DFT results

Compound; Space group; System; Method; Remark; Surface energy γ [J/m²]
YbNaSe₂(0001); #166; -; r²SCAN+rVV10; -; 0.61
Nb₅Ta₄Ti₂(011); #2; -; DFT (r2SCAN); -; 2.34
Nb₃K₂Br₉(11-1); #12; -; r²SCAN+rVV10; perhaps lowered by a distortion; 0.24
Ca2CrNbO6; P21/c; (11-1) surface; DFT (PBEsol); -; 1.34
Fe₄Mn₈Y(001); #8; -; DFT (r2SCAN); -; 1.80
AuLi₂Ge(111); #216; -; DFT (r2SCAN); -; 0.59
PbAl₁₂(001); #139; -; DFT (r2SCAN); -; 0.80
PbAs₂O₄(10-1); #14; -; DFT (r2SCAN); -; 0.36
In₃₂Hg₇AgSe₂₄(100); #1; -; r²SCAN+rVV10; -; 0.43
PdNb₂Te₆(0001); #162; -; r²SCAN+rVV10; -; 0.18
Ni₃La₃Si₇(120); #38; no spin; DFT (r2SCAN); -; 1.39
SnGe₇Te₈(01-15); #160; another cut; r²SCAN+rVV10; -; 0.37
Mg₄Ca₇SrO₁₂(01-11); #156; -; DFT (r2SCAN); -; 0.71
InCd₃SbTe₃(13-41); #160; -; r²SCAN+rVV10; -; 0.53
Au₆Ca₂Sb(10-10); #164; -; DFT (r2SCAN); -; 0.68
Zr₃HfO(3-2-12); #148; -; DFT (r2SCAN); -; 1.97
Ir₂CuO₆(02-21); #150; -; DFT (r2SCAN); -; 1.56
ReNb₂Hf(110); #71; -; DFT (r2SCAN); -; 2.74
ZrBeB; P63/mmc; (10-13) surface; DFT (r2SCAN); -; 2.67
YbAu3; Pmmn; (011) surface; DFT (PBEsol); -; 1.11
delta′-SrSiO₃(011); #14; -; DFT (r2SCAN); -; 0.93
L10 PdCo(211); -; -; DFT (r2SCAN); -; 1.85
CaSr₄O₅(310); #87; -; r²SCAN+rVV10; -; 0.78
Zn₂Na₃SbO₆(131); #12; -; DFT (r2SCAN); -; 0.82
CoNd₂Ge₂(20-1); #12; -; DFT (r2SCAN); -; 0.74
In₂ZnCu₂S₅(110); #122; -; r²SCAN+rVV10; -; 0.67
GaZn₃Sr(103); #107; -; DFT (r2SCAN); -; 0.84
CuCrAs2S6; C2; (021) surface; r²SCAN+rVV10; perhaps lowered by a distortion; 0.22
Co₅Fe₂Ti(041); #55; -; DFT (r2SCAN); -; 2.36
L1₂-ordered AgPt₃(221); -; -; DFT (r2SCAN); -; 1.59
AgCuCa₃(101); #11; -; DFT (r2SCAN); -; 0.59
Ga₄AsP₃(110); #215; -; DFT (r2SCAN); -; 0.86